Relaxed structures from a DFT study of RuH(PF3)3 adsorbed on Al/Ru-terminated RuAl(110)

They can include metastable forms and reference structures, such as a clean host or a free molecule. Learned potentials proposed many of the starting structures, and made any amorphous part.

A slab (Al56F9HP3Ru57), relaxed in rev-vdW-DF2 with the first 56 atoms held:
126
Lattice="14.6617 0 0 -4.8872 12.0953 0 0 0 25" pbc="T T F"
Al 3.665 0 6
Al 10.996 0 6
Ru 1.222 0.864 6
Ru 8.553 0.864 6
Al 6.109 1.728 6
Al 13.44 1.728 6
Ru 3.665 2.592 6
Ru 10.996 2.592 6
Al 1.222 3.456 6
Al 8.553 3.456 6
Ru -1.222 4.32 6
Ru 6.109 4.32 6
Al 3.665 5.184 6
Al 10.996 5.184 6
Ru 1.222 6.048 6
Ru 8.553 6.048 6
Al -1.222 6.912 6
Al 6.109 6.912 6
Ru 3.665 7.776 6
Ru 10.996 7.776 6
Al 1.222 8.639 6
Al 8.553 8.639 6
Ru -1.222 9.503 6
Ru 6.109 9.503 6
Al -3.665 10.367 6
Al 3.665 10.367 6
Ru 1.222 11.231 6
Ru 8.553 11.231 6
Al 0 0 8.116
Al 7.331 0 8.116
Ru 4.887 0.864 8.116
Ru 12.218 0.864 8.116
Al 2.444 1.728 8.116
Al 9.774 1.728 8.116
Ru 0 2.592 8.116
Ru 7.331 2.592 8.116
Al 4.887 3.456 8.116
Al 12.218 3.456 8.116
Ru 2.444 4.32 8.116
Ru 9.774 4.32 8.116
Al 0 5.184 8.116
Al 7.331 5.184 8.116
Ru -2.444 6.048 8.116
Ru 4.887 6.048 8.116
Al 2.444 6.912 8.116
Al 9.774 6.912 8.116
Ru 0 7.776 8.116
Ru 7.331 7.776 8.116
Al -2.444 8.639 8.116
Al 4.887 8.639 8.116
Ru 2.444 9.503 8.116
Ru 9.774 9.503 8.116
Al 0 10.367 8.116
Al 7.331 10.367 8.116
Ru -2.444 11.231 8.116
Ru 4.887 11.231 8.116
Al 10.996 -0.001 10.205
Ru 1.215 0.863 10.207
Ru 8.557 0.864 10.21
Al 6.117 1.731 10.205
Al 13.443 1.73 10.217
Ru 3.674 2.585 10.202
Ru 10.994 2.589 10.21
Al 1.238 3.458 10.237
Al 8.552 3.454 10.211
Ru -1.218 4.315 10.213
Ru 6.112 4.322 10.21
Al 3.661 5.168 10.233
Al 11.003 5.184 10.212
Ru 1.22 6.047 10.221
Ru 8.554 6.046 10.207
Al -1.222 6.918 10.223
Al 6.107 6.91 10.209
Ru 3.668 7.777 10.208
Ru 10.991 7.772 10.207
Al 1.211 8.642 10.231
Al 8.552 8.639 10.209
Ru -1.227 9.508 10.204
Ru 6.11 9.505 10.209
Al -3.67 10.367 10.205
Al 3.659 10.364 10.216
Ru 1.223 11.237 10.206
Ru 8.548 11.23 10.21
Al -1.224 12.094 10.202
Al 7.346 0.004 12.335
Ru 4.9 0.856 12.295
Ru 12.2 0.859 12.3
Al 2.467 1.731 12.294
Al 9.764 1.732 12.34
Ru 0.017 2.564 12.316
Ru 7.321 2.593 12.308
Al 4.871 3.451 12.316
Al 12.23 3.456 12.329
Ru 9.782 4.315 12.301
Al -0.043 5.181 12.321
Al 7.351 5.179 12.334
Ru 4.926 6.033 12.311
Ru 12.187 6.068 12.313
Al 2.506 6.893 12.285
Al 9.758 6.913 12.332
Ru 7.325 7.777 12.303
Al 4.881 8.64 12.327
Al -2.434 8.653 12.312
Ru 2.436 9.528 12.318
Ru 9.779 9.5 12.304
Al -0.017 10.369 12.311
Al 7.337 10.361 12.34
Ru -2.453 11.244 12.296
Ru 4.898 11.23 12.298
Al 9.76 12.086 12.334
Ru 2.432 4.323 12.393
Ru 0.007 7.802 12.372
H 1.221 7.819 13.672
Ru 1.242 6.104 14.428
F 0.36 2.895 14.946
F 2.734 3.188 15.279
P 1.41 4.075 15.265
F -1.971 6.181 15.3
F 4.321 6.376 15.615
P -0.514 6.758 15.602
P 2.834 6.927 15.714
F -0.916 8.287 15.683
F 3.186 8.473 15.655
F 1.191 4.005 16.837
F -0.533 6.469 17.155
F 2.696 6.81 17.282

A slab (Al56F9HP3Ru57), relaxed in rev-vdW-DF2 with the first 56 atoms held:
126
Lattice="14.6617 0 0 -4.8872 12.0953 0 0 0 25" pbc="T T F"
Al 3.665 0 6
Al 10.996 0 6
Ru 1.222 0.864 6
Ru 8.553 0.864 6
Al 6.109 1.728 6
Al 13.44 1.728 6
Ru 3.665 2.592 6
Ru 10.996 2.592 6
Al 1.222 3.456 6
Al 8.553 3.456 6
Ru -1.222 4.32 6
Ru 6.109 4.32 6
Al 3.665 5.184 6
Al 10.996 5.184 6
Ru 1.222 6.048 6
Ru 8.553 6.048 6
Al -1.222 6.912 6
Al 6.109 6.912 6
Ru 3.665 7.776 6
Ru 10.996 7.776 6
Al 1.222 8.639 6
Al 8.553 8.639 6
Ru -1.222 9.503 6
Ru 6.109 9.503 6
Al -3.665 10.367 6
Al 3.665 10.367 6
Ru 1.222 11.231 6
Ru 8.553 11.231 6
Al 0 0 8.116
Al 7.331 0 8.116
Ru 4.887 0.864 8.116
Ru 12.218 0.864 8.116
Al 2.444 1.728 8.116
Al 9.774 1.728 8.116
Ru 0 2.592 8.116
Ru 7.331 2.592 8.116
Al 4.887 3.456 8.116
Al 12.218 3.456 8.116
Ru 2.444 4.32 8.116
Ru 9.774 4.32 8.116
Al 0 5.184 8.116
Al 7.331 5.184 8.116
Ru -2.444 6.048 8.116
Ru 4.887 6.048 8.116
Al 2.444 6.912 8.116
Al 9.774 6.912 8.116
Ru 0 7.776 8.116
Ru 7.331 7.776 8.116
Al -2.444 8.639 8.116
Al 4.887 8.639 8.116
Ru 2.444 9.503 8.116
Ru 9.774 9.503 8.116
Al 0 10.367 8.116
Al 7.331 10.367 8.116
Ru -2.444 11.231 8.116
Ru 4.887 11.231 8.116
Ru 1.231 0.864 10.228
Ru 8.559 0.863 10.206
Al 6.133 1.736 10.186
Al 13.444 1.721 10.214
Ru 3.678 2.588 10.226
Ru 11 2.583 10.208
Al 1.225 3.452 10.203
Al 8.558 3.453 10.212
Ru -1.221 4.319 10.22
Ru 6.121 4.326 10.211
Al 3.674 5.183 10.205
Al 10.991 5.173 10.184
Ru 1.231 6.047 10.204
Ru 8.554 6.044 10.225
Al -1.213 6.914 10.189
Al 6.109 6.909 10.204
Ru 3.666 7.777 10.211
Al 1.223 8.645 10.199
Al 8.532 8.623 10.184
Ru -1.228 9.5 10.25
Ru 6.096 9.501 10.203
Al -3.656 10.372 10.198
Al 3.654 10.369 10.206
Ru 1.209 11.237 10.227
Ru 8.551 11.217 10.215
Al -1.222 12.09 10.244
Al 6.112 12.089 10.203
Ru 10.992 7.772 10.265
Ru -2.388 5.951 12.242
Ru 9.661 9.576 12.224
Al 7.339 0.001 12.333
Al 14.633 0.057 12.326
Ru 12.196 0.841 12.305
Ru 4.965 0.932 12.346
Al 2.447 1.714 12.329
Al 9.762 1.745 12.343
Ru 0.001 2.642 12.31
Ru 7.342 2.602 12.3
Al 12.208 3.4 12.341
Al 4.889 3.488 12.335
Ru 2.436 4.332 12.296
Ru 9.793 4.351 12.29
Al 0.03 5.211 12.335
Ru 4.896 6.053 12.3
Al 2.455 6.922 12.332
Ru -0.006 7.795 12.283
Ru 7.331 7.762 12.294
Al 4.879 8.648 12.34
Ru 2.423 9.503 12.304
Al 7.258 10.362 12.34
Ru 4.863 11.243 12.298
Al 7.336 5.174 12.37
Al 9.78 6.933 12.405
Al -2.47 8.606 12.406
Al -0.023 10.423 12.377
Ru -2.532 11.153 12.466
F 11.008 7.717 13.715
H 5.038 1.63 13.937
Ru 3.591 0.569 14.581
P -2.659 10.926 14.68
F 0.812 2.033 15.457
F -2.136 9.627 15.467
F -4.054 10.994 15.472
P 2.358 1.885 15.784
F 2.707 3.43 15.801
F 1.256 11.264 15.984
P 4.987 0.218 16.23
F 5.878 1.396 16.789
F 2.211 1.691 17.342
F -0.406 11.758 17.614

A slab (Al56F9HP3Ru57), relaxed in rev-vdW-DF2 with the first 56 atoms held:
126
Lattice="14.6617 0 0 -4.8872 12.0953 0 0 0 25" pbc="T T F"
Al 3.665 0 6
Al 10.996 0 6
Ru 1.222 0.864 6
Ru 8.553 0.864 6
Al 6.109 1.728 6
Al 13.44 1.728 6
Ru 3.665 2.592 6
Ru 10.996 2.592 6
Al 1.222 3.456 6
Al 8.553 3.456 6
Ru -1.222 4.32 6
Ru 6.109 4.32 6
Al 3.665 5.184 6
Al 10.996 5.184 6
Ru 1.222 6.048 6
Ru 8.553 6.048 6
Al -1.222 6.912 6
Al 6.109 6.912 6
Ru 3.665 7.776 6
Ru 10.996 7.776 6
Al 1.222 8.639 6
Al 8.553 8.639 6
Ru -1.222 9.503 6
Ru 6.109 9.503 6
Al -3.665 10.367 6
Al 3.665 10.367 6
Ru 1.222 11.231 6
Ru 8.553 11.231 6
Al 0 0 8.116
Al 7.331 0 8.116
Ru 4.887 0.864 8.116
Ru 12.218 0.864 8.116
Al 2.444 1.728 8.116
Al 9.774 1.728 8.116
Ru 0 2.592 8.116
Ru 7.331 2.592 8.116
Al 4.887 3.456 8.116
Al 12.218 3.456 8.116
Ru 2.444 4.32 8.116
Ru 9.774 4.32 8.116
Al 0 5.184 8.116
Al 7.331 5.184 8.116
Ru -2.444 6.048 8.116
Ru 4.887 6.048 8.116
Al 2.444 6.912 8.116
Al 9.774 6.912 8.116
Ru 0 7.776 8.116
Ru 7.331 7.776 8.116
Al -2.444 8.639 8.116
Al 4.887 8.639 8.116
Ru 2.444 9.503 8.116
Ru 9.774 9.503 8.116
Al 0 10.367 8.116
Al 7.331 10.367 8.116
Ru -2.444 11.231 8.116
Ru 4.887 11.231 8.116
Al 10.999 0.002 10.207
Ru 1.215 0.873 10.202
Ru 8.556 0.863 10.209
Al 6.109 1.728 10.21
Al 13.432 1.724 10.205
Ru 3.67 2.592 10.209
Ru 10.991 2.591 10.21
Al 1.225 3.46 10.201
Al 8.55 3.453 10.207
Ru -1.224 4.313 10.212
Ru 6.111 4.322 10.211
Al 3.666 5.183 10.207
Al 10.999 5.186 10.212
Ru 1.225 6.046 10.206
Ru 8.552 6.044 10.209
Al -1.225 6.898 10.219
Al 6.113 6.913 10.21
Ru 3.671 7.776 10.211
Ru 10.998 7.78 10.217
Al 1.236 8.64 10.218
Al 8.555 8.638 10.211
Ru -1.217 9.496 10.222
Ru 6.109 9.505 10.208
Al -3.652 10.383 10.229
Al 3.661 10.366 10.211
Ru 1.217 11.233 10.217
Ru 8.552 11.226 10.208
Al -1.241 12.089 10.23
Al 0.011 0.017 12.307
Al 7.327 0.002 12.328
Ru 4.876 0.886 12.297
Ru 12.221 0.856 12.307
Al 2.426 1.716 12.307
Al 9.775 1.727 12.339
Ru -0.006 2.605 12.292
Ru 7.333 2.591 12.305
Al 12.204 3.437 12.337
Al 4.892 3.464 12.338
Ru 2.444 4.307 12.302
Ru 9.762 4.317 12.299
Al 0.011 5.196 12.324
Al 7.327 5.185 12.339
Ru 12.215 6.008 12.314
Ru 4.887 6.05 12.302
Al 2.44 6.899 12.324
Al 9.778 6.915 12.327
Ru 0.016 7.762 12.32
Ru 7.338 7.77 12.307
Al -2.459 8.614 12.335
Al 4.908 8.639 12.332
Ru 2.482 9.492 12.315
Ru 9.759 9.522 12.298
Al 0.028 10.377 12.335
Al 7.324 10.363 12.333
Ru 4.89 11.239 12.299
Ru -2.444 11.228 12.399
H -0.227 8.098 14.036
Ru -1.236 9.524 14.464
F -2.234 6.451 15.237
F 1.993 9.453 15.236
F 2.866 0.624 15.289
F -3.993 11.321 15.287
P -2.411 11.18 15.356
P -2.265 7.983 15.678
P 0.559 9.995 15.673
F 10.837 8.089 15.935
F 0.978 11.504 15.914
F -2.363 11.109 16.95
F -1.837 7.749 17.179
F 0.639 9.529 17.178

A slab (Al56F9HP3Ru57), relaxed in rev-vdW-DF2 with the first 56 atoms held:
126
Lattice="14.6617 0 0 -4.8872 12.0953 0 0 0 25" pbc="T T F"
Al 3.665 0 6
Al 10.996 0 6
Ru 1.222 0.864 6
Ru 8.553 0.864 6
Al 6.109 1.728 6
Al 13.44 1.728 6
Ru 3.665 2.592 6
Ru 10.996 2.592 6
Al 1.222 3.456 6
Al 8.553 3.456 6
Ru -1.222 4.32 6
Ru 6.109 4.32 6
Al 3.665 5.184 6
Al 10.996 5.184 6
Ru 1.222 6.048 6
Ru 8.553 6.048 6
Al -1.222 6.912 6
Al 6.109 6.912 6
Ru 3.665 7.776 6
Ru 10.996 7.776 6
Al 1.222 8.639 6
Al 8.553 8.639 6
Ru -1.222 9.503 6
Ru 6.109 9.503 6
Al -3.665 10.367 6
Al 3.665 10.367 6
Ru 1.222 11.231 6
Ru 8.553 11.231 6
Al 0 0 8.116
Al 7.331 0 8.116
Ru 4.887 0.864 8.116
Ru 12.218 0.864 8.116
Al 2.444 1.728 8.116
Al 9.774 1.728 8.116
Ru 0 2.592 8.116
Ru 7.331 2.592 8.116
Al 4.887 3.456 8.116
Al 12.218 3.456 8.116
Ru 2.444 4.32 8.116
Ru 9.774 4.32 8.116
Al 0 5.184 8.116
Al 7.331 5.184 8.116
Ru -2.444 6.048 8.116
Ru 4.887 6.048 8.116
Al 2.444 6.912 8.116
Al 9.774 6.912 8.116
Ru 0 7.776 8.116
Ru 7.331 7.776 8.116
Al -2.444 8.639 8.116
Al 4.887 8.639 8.116
Ru 2.444 9.503 8.116
Ru 9.774 9.503 8.116
Al 0 10.367 8.116
Al 7.331 10.367 8.116
Ru -2.444 11.231 8.116
Ru 4.887 11.231 8.116
Al 3.668 0.005 10.213
Al 10.998 0.001 10.209
Ru 1.219 0.864 10.209
Ru 8.556 0.86 10.204
Al 6.115 1.726 10.225
Al 13.44 1.728 10.207
Ru 3.663 2.596 10.213
Ru 10.999 2.592 10.206
Al 8.551 3.447 10.229
Al 1.226 3.458 10.217
Ru -1.222 4.32 10.207
Ru 6.108 4.319 10.222
Al 3.673 5.198 10.236
Al 10.991 5.18 10.214
Ru 1.219 6.042 10.206
Ru 8.552 6.051 10.21
Al -1.221 6.912 10.207
Al 6.092 6.913 10.233
Ru 3.66 7.786 10.202
Ru 10.998 7.777 10.209
Al 1.215 8.638 10.206
Al 8.55 8.639 10.21
Ru -1.227 9.503 10.21
Ru 6.112 9.508 10.211
Al -3.667 10.368 10.207
Al 3.666 10.371 10.2
Ru 1.217 11.227 10.208
Ru 8.555 11.234 10.21
Al 7.343 0.02 12.313
Ru 4.893 0.827 12.314
Ru 12.223 0.872 12.304
Al 2.447 1.737 12.327
Al 9.779 1.704 12.313
Ru -0.005 2.581 12.302
Al 4.872 3.413 12.321
Al 12.225 3.463 12.331
Ru 2.424 4.348 12.316
Ru 9.798 4.304 12.315
Al -0.012 5.18 12.33
Al 7.331 5.247 12.292
Ru -2.447 6.057 12.299
Al 2.444 6.941 12.293
Al 9.77 6.91 12.328
Ru -0.004 7.769 12.303
Ru 7.329 7.816 12.311
Al -2.446 8.642 12.34
Al 4.877 8.615 12.316
Ru 2.443 9.526 12.295
Ru 9.777 9.504 12.301
Al -0.009 10.351 12.337
Al 7.338 10.387 12.341
Ru -2.449 11.233 12.301
Ru 4.886 11.209 12.3
Al -4.886 12.093 12.339
Ru 7.368 2.599 12.369
Ru 4.88 6.032 12.391
H 7.754 3.717 13.698
Ru 6.152 4.319 14.433
F 2.833 4.561 14.948
F 5.147 1.263 15.301
P 4.295 5.156 15.268
F 3.903 6.701 15.275
P 6.17 2.447 15.614
F 7.43 7.134 15.621
F 7.479 1.562 15.708
F 9.036 5.37 15.654
P 7.46 5.548 15.716
F 4.154 4.98 16.84
F 5.874 2.527 17.163
F 7.308 5.454 17.285
